At the r²SCAN+rVV10 level, the polar Pca2₁ phase of ZrO2 with 6.25 cat.% Er and compensating vacancies on 1.56% of O sites ((111)-oriented film at -2% biaxial strain, single Zr30Er2O63 special quasirandom structure) (remark: not checked against measurements) shows a mean static permittivity (at fixed strain) of 24.3, a static permittivity normal to the film (at fixed strain) of 24.8, a mean optical permittivity of 4.98, a static permittivity along the long axis a (at fixed strain) of 20.2, a static permittivity along b (at fixed strain) of 24.7 and a static permittivity along the polar axis c (at fixed strain) of 28.0.
At the DFT-LDA level, perovskite SrTiO3 with 1 Ti replaced by Zr in a supercell of 4 formula units ((111) film at -2% biaxial strain, space group P1, pseudocubic axes a ≤ b ≤ c, single domain at 0 K and fixed strain) (remark: the same calculation in r2SCAN+rVV10 missed its lab check; for one orientation of the dopants; the cell is polar, so this may be a frozen ferroelectric's response; omits the quantum motion that keeps real SrTiO3 non-polar) shows a mean static permittivity of 163, a static permittivity normal to the film of 199, a static permittivity along a of 243, a static permittivity along b of 172 and a static permittivity along c of 75.5.
At the r²SCAN+rVV10 with PBEsol's Born charges and ε∞ level, rutile-type TiO2 with 2 substitutional Sc on the Ti sublattice and 1 vacancy on the O sublattice per 8-formula-unit cell (stress-free orthorhombic cell (Imm2), most stable ordering examined, axes of the rutile prototype with a ≤ b, constant-strain values for one domain at 0 K) (remark: this method missed its lab check; undoped rutile TiO2 comes out much too soft) shows a mean static permittivity of 38.0, a static permittivity along a of 37.4, a static permittivity along b of 37.4 and a static permittivity along c of 39.3.
At the r²SCAN+rVV10 level, ZrO2:Y,Ga (P21/c monoclinic), Y on 3.12% and Ga on 3.12% of cation sites, compensating vacancies on 1.56% of O sites (0 GPa, Zr30YGaO63 quasirandom supercell, single configuration) shows a mean static permittivity (at fixed strain) of 19.7, a lowest principal static permittivity (at fixed strain) of 16.8, a middle principal static permittivity (at fixed strain) of 20.5 and a highest principal static permittivity (at fixed strain) of 21.7.
At the HSE06 hybrid DFT level, tetragonal (P42/nmc) Hf0.5Zr0.5O2 with Ge on 6.25% of the cation sites and uncompensated vacancies on 3.12% of the O sites (stress-free, one quasi-random Hf15Zr15Ge2O62 cell) (remark: the same calculation in r2SCAN+rVV10 missed its lab check; the tetragonal cell is distorted, and is tetragonal only on average; the cell is held, and may deform if free) shows a mean static permittivity (at fixed strain) of 33.9, a lowest principal static permittivity (at fixed strain) of 18.9, a middle principal static permittivity (at fixed strain) of 31.9 and a highest principal static permittivity (at fixed strain) of 50.9.
According to DFT-LDA, rutile TiO2 with 2 Al for Ti and 1 O vacancy in 8 formula units (lowest arrangement found, (100) film at +1% biaxial strain, space group P1, the ideal rutile cell's axes, single domain at 0 K and fixed strain) (remark: the same calculation in r2SCAN+rVV10 missed its lab check; undoped rutile TiO2 comes out much too soft) has a mean static permittivity of 46.2, a static permittivity normal to the film of 30.0, a static permittivity along a of 30.1, a static permittivity along b of 31.7 and a static permittivity along c of 76.9.
At the HSE06 hybrid DFT level, monoclinic (P21/c) Hf0.5Zr0.5O2 with Gd on 3.12% of the cation sites, Ga on 3.12% of the cation sites and compensating vacancies on 1.56% of the O sites (stress-free, one quasi-random Hf15Zr15GdGaO63 cell) shows a mean static permittivity (at fixed strain) of 18.2, a lowest principal static permittivity (at fixed strain) of 16.0, a middle principal static permittivity (at fixed strain) of 18.7 and a highest principal static permittivity (at fixed strain) of 20.0.
According to DFT-LDA, tetragonal (P42/nmc) ZrO2:Ba with Ba at a cation-site fraction of 3.12% and compensating V_O at an O-site fraction of 1.56% (coherent with the (001) plane of the polar phase at -3% biaxial strain, in its own most stable orientation, one SQS supercell (Zr31BaO63)) (remark: the same calculation in r2SCAN+rVV10 missed its lab check; functionals disagree widely) has a mean static permittivity (at fixed strain) of 37.5, a static permittivity normal to the film (at fixed strain, with its fourfold axis along the film's normal) of 22.2, a lowest principal static permittivity (at fixed strain) of 22.2, a middle principal static permittivity (at fixed strain) of 41.8 and a highest principal static permittivity (at fixed strain) of 48.6.
According to r2SCAN meta-GGA, m-phase Hf0.5Zr0.5O2 (P21/c) with a cerium content of 12.5% of all cations (coherent with the (001) plane of the polar phase at +2% biaxial strain, in its own most stable orientation, one SQS supercell (Hf14Zr14Ce4O64)) (remark: not checked against measurements) has a mean static permittivity (at fixed strain) of 20.8, a static permittivity normal to the film (at fixed strain, with its long axis in the film's plane and its twofold axis in the film's plane) of 23.4, a mean optical permittivity of 4.93, a lowest principal static permittivity (at fixed strain) of 18.0, a middle principal static permittivity (at fixed strain) of 21.1 and a highest principal static permittivity (at fixed strain) of 23.4.
At the DFT (PBEsol) level, rock-salt-structured MgO with Mg-site Be substitution (4 in 16 f.u.) (one quasi-random cell, (001) film at 0% biaxial strain, space group P1, pseudocubic axes a ≤ b, single domain at 0 K and fixed strain) (remark: the same calculation in r2SCAN+rVV10 missed its lab check; r2SCAN+rVV10 misses the rise in permittivity seen in real (Be,Mg)O films) shows a mean static permittivity of 10.2, a static permittivity normal to the film of 10.6, a static permittivity along a of 9.80, a static permittivity along b of 10.3 and a static permittivity along c of 10.6.
According to DFT (PBEsol), m-phase HfO2 (P21/c) with a titanium content of 18.8% of all cations (0 GPa, Hf26Ti6O64 quasirandom supercell, single configuration) has a mean static permittivity (at fixed strain) of 21.1, a lowest principal static permittivity (at fixed strain) of 16.6, a middle principal static permittivity (at fixed strain) of 21.8 and a highest principal static permittivity (at fixed strain) of 24.9.
At the r²SCAN+rVV10 level, Gd-doped monoclinic Hf0.5Zr0.5O2 (P21/c) with Gd on 12.5% of cation sites and charge-compensating vacancies on 3.12% of O sites (coherent with the (001) plane of the polar phase at 0% biaxial strain, in its own most stable orientation, one SQS supercell (Hf14Zr14Gd4O62)) (remark: not checked against measurements) shows a mean static permittivity (at fixed strain) of 18.2, a static permittivity normal to the film (at fixed strain, with its long axis along the film's normal and its twofold axis in the film's plane) of 15.9, a mean optical permittivity of 4.63, a lowest principal static permittivity (at fixed strain) of 15.6, a middle principal static permittivity (at fixed strain) of 19.2 and a highest principal static permittivity (at fixed strain) of 19.9.
At the r²SCAN+rVV10 level, Ni-doped monoclinic Hf0.5Zr0.5O2 (P21/c) with Ni on 9.38% of cation sites and charge-compensating vacancies on 4.69% of O sites (0 GPa, Zr15Hf14Ni3O61 quasirandom supercell, single configuration) shows a mean static permittivity (at fixed strain) of 17.6, a lowest principal static permittivity (at fixed strain) of 15.0, a middle principal static permittivity (at fixed strain) of 18.3 and a highest principal static permittivity (at fixed strain) of 19.4.
At the DFT-LDA level, the polar Pca2₁ phase of HfO2 with 6.25 cat.% Cr and compensating vacancies on 1.56% of O sites (0 GPa, Hf30Cr2O63 quasirandom supercell, single configuration) shows a mean static permittivity (at fixed strain) of 20.8, a static permittivity along the long axis a (at fixed strain) of 18.7, a static permittivity along b (at fixed strain) of 22.7 and a static permittivity along the polar axis c (at fixed strain) of 20.8.
According to r2SCAN meta-GGA, polar orthorhombic (Pca21) ZrO2 with Yb on 18.8% of the cation sites and compensating vacancies on 4.69% of the O sites (stress-free, one quasi-random Zr26Yb6O61 cell) (remark: the polar phase is strongly distorted) has a mean static permittivity (at fixed strain) of 29.3, a static permittivity along the long axis a (at fixed strain) of 23.9, a static permittivity along b (at fixed strain) of 26.8 and a static permittivity along the polar axis c (at fixed strain) of 37.2.
According to DFT (PBEsol), the polar Pca2₁ phase of Hf0.5Zr0.5O2 with 12.5 cat.% B and compensating vacancies on 3.12% of O sites (0 GPa, Hf14Zr14B4O62 quasirandom supercell, single configuration) has a mean static permittivity (at fixed strain) of 23.1, a static permittivity along the long axis a (at fixed strain) of 19.6, a static permittivity along b (at fixed strain) of 23.6 and a static permittivity along the polar axis c (at fixed strain) of 26.2.